1. rhombohedral Rb$_2$Nb$_6$VCl$_{18}$ in No. 148, (11$\bar{2}$0)-oriented surface, top layer a half-occupied layer of Cl, then 2 Cl, Cl, Nb, a half-occupied layer of Cl and NbCl, from the bulk band edges: DFT-HSE06 electron affinity 4.0 eV
2. cubic Zr$_3$Ta$_3$N in No. 227, (100)-oriented surface, top layer a half-occupied layer of Ta$_2$N$_2$, then 2 Ta: DFT-r2SCAN surface energy 2.1 J/m²
3. monoclinic Ga$_4$TiO$_8$ in No. 12, Ga-on-Ti antisite defect ($\mathrm{Ga_{Ti}}$): r2SCAN with HSE06 band edges unpaired electrons (charge +1) 0.00, unpaired electrons (charge 0) 1, unpaired electrons (charge -1) 0.00
4. monoclinic HfO2 in P21/c, Zr on Hf's site next to a vacancy of Hf: DFT-r2SCAN metastable transition level above valence band (-2/-3) 1.28 eV
5. tetragonal Na$_2$Ti$_2$Sb$_2$O in No. 139, (001)-oriented surface, top layer Na, then Sb: DFT-r2SCAN outer atoms move out from slab middle (Na) -0.09 Å
6. monoclinic ordered Hf$_{0.5}$Zr$_{0.5}$O$_2$ in No. 7, complex of a substitutional W impurity at the Hf site and a missing Hf atom ($\mathrm{W_{Hf}}$–$\mathrm{V_{Hf}}$), an ordered alloy: DFT-HSE06 (remark: W_Hf–v_Hf can rearrange into a lower defect; v_Hf(0) can rearrange into a lower defect; the host may rearrange around v_Hf(0); v_Hf can rearrange into a lower defect; a level of W_Hf–v_Hf may be missing) binding energy (positive if they attract) (between neutral defects) 4.17 eV
7. cubic ScCu$_4$In in No. 216, (110)-oriented surface, top layer 2 Cu, then ScCu$_2$In and, on the other side, top layer ScCu$_2$In, then 2 Cu: DFT-r2SCAN mean surface energy 1.74 J/m², mean tensile surface stress averaged over directions 1.0 N/m
8. monoclinic neodymium iodate in No. 14, missing O atom ($\mathrm{V_{O}}$), site 4e at 0.33 0.59 0.88, in equilibrium with the phases into which the crystal would decompose: r2SCAN with HSE06 band edges (remark: further charges may be stable) formation energy with Fermi level in mid gap 1.57 eV
9. monoclinic Bi$_3$AsS$_6$ in No. 11, (001)-oriented surface, top layer S, then Bi and S, from the bulk band edges: DFT-HSE06 electron affinity 4.7 eV
10. zinc blende gallium phosphide, gallium–phosphorus divacancy ($\mathrm{V_{Ga}}$–$\mathrm{V_{P}}$): DFT-HSE06 (remark: the host may rearrange around v_Ga–v_P(-4); v_Ga can rearrange into a lower defect; v_P can rearrange into a lower defect) binding energy (positive if they attract) (v_Ga(-3) + v_P(-1) → v_Ga–v_P(-4)) 0.50 eV
11. Bi3SbS6 in P21/m, (001) surface, ending in S over Bi, from the bulk band edges: DFT-HSE06 electron affinity 4.2 eV
12. tetragonal Hf$_2$Ga in No. 140, single chromium impurity atom: DFT-r2SCAN (remark: it replaces Ga) heat of solution at saturation 0.68 eV, change of volume 0.1 Å³ per solute atom, solute moment 2.8 μB
13. rock salt magnesium oxide, interstitial F diffusion, q = -1: DFT-HSE06 (remark: this method missed its lab check) migration barrier (in all three dimensions) 0.80 eV
14. orthorhombic strontium indium sulfide in No. 70, substitutional Sn impurity at the In site ($\mathrm{Sn_{In}}$), site 32h at 0.12 0.25 0.49, in the growth that favours it most: r2SCAN+rVV10 with HSE06 band edges formation energy with Fermi level in mid gap 0.11 eV
15. orthorhombic disilicon dinitride oxide in No. 36, substitutional F impurity at the O site ($\mathrm{F_{O}}$), in the growth that favours it most: r2SCAN with HSE06 band edges (remark: further charges may be stable) formation energy with Fermi level at valence band top (charge +1) -1.73 eV, formation energy with Fermi level at valence band top (charge 0) 2.79 eV, formation energy with Fermi level at valence band top (charge -1) 6.08 eV
16. monoclinic silicon diselenide in No. 14, substitutional B impurity at the Si site ($\mathrm{B_{Si}}$), site 4e at 0.16 0.15 0.28: DFT-HSE06 (remark: further charges may be stable) transition level above valence band (0/-1) 0.75 eV, transition level below conduction band (0/-1) 2.33 eV